Calculated properties

DFT-LDA predicts that BiBaLiI<sub>5</sub>Cl (P1) (remark: doubtful: it includes the strain energy of another functional's geometry) has an excess enthalpy over a mechanical mixture of P312 LiBaBiCl<sub>6</sub> and P312 LiBaBiI<sub>6</sub> of -5.84 meV/atom.